| formula | theory | remark | upper limit of log10 k∞ (k∞ in s⁻¹) at 200 °C | upper limit of log10 k∞ (k∞ in s⁻¹) at 300 °C | upper limit of log10 k∞ (k∞ in s⁻¹) at 400 °C |
|---|---|---|---|---|---|
| gas-phase reaction InCl2 → InCl + Cl | a collision-limit estimate on CCSD(T)//PBE0-D3(BJ) | not checked against measurements | -3.0 | 0.2 | 2.4 |
| the gas-phase reaction InMe2(OiPr) → InMe2 + OiPr | a collision-limit estimate on ωB97M(2)//PBE0-D3(BJ) | not checked against measurements | -19.0 | -12.3 | -7.6 |
| gas-phase reaction [Al(nPr)3]2 → 2 Al(nPr)3 | a collision-limit estimate on ωB97M-V//PBE0-D3(BJ) | not checked against measurements | 10.3 | 11.9 | 13.0 |
| gas-phase reaction GeMe3(OSiH3) → GeMe3 + OSiH3 | a collision-limit estimate on r²SCAN-D4//PBE0-D3(BJ) | not checked against measurements | -30.7 | -22.1 | -16.0 |